Task: estimate the r2SCAN result for TiO2 in I41/amd (anatase structure, in tension along [100], other stresses relaxed).
Answer: true stress σ at a tensile strain of 1% 2.40 GPa and true stress σ at a tensile strain of 2.5% 5.89 GPa

Q: What does PBEsol on HSE06 geometries give for a substitutional Ca impurity at the Hf site adjacent to a substitutional Ti impurity at the Hf site (Ca_Hf–Ti_Hf) in monoclinic HfO2 in P2_1/c, no. 14 (-1 charge state, S = 1/2, symmetry close to C1) (remark: this charge is never the stable one)?
A: The N↑ − N↓ summed over all Ca atoms is 0.01 electrons, the N↑ − N↓ summed over all Hf atoms is -0.01 electrons, the N↑ − N↓ summed over all O atoms is 1.02 electrons and the N↑ − N↓ summed over all Ti atoms is -0.02 electrons.

Task: estimate the r2SCAN result for an Na atom inserted into amorphous Ru72B28 (largest-void insertion with ionic relaxation, mean of the per-site values) (remark: not checked against measurements; a learned potential made the glass; other atoms move most in some hops).
Answer: transition-state solution energy for the easiest hop, relative to bulk sodium 4.32 eV

Q: What does RPBE give for a single Zr adatom on θ-TaN(0001) where NH fills every position of the next N (remark: the same calculation in r2SCAN+rVV10 missed its lab check on metal adatoms; it has partly or wholly broken a bond of the surface; an idealized termination)?
A: The adatom adsorption energy, E_ads = E(slab+atom) − E(slab) − E(atom) is -6.806 eV.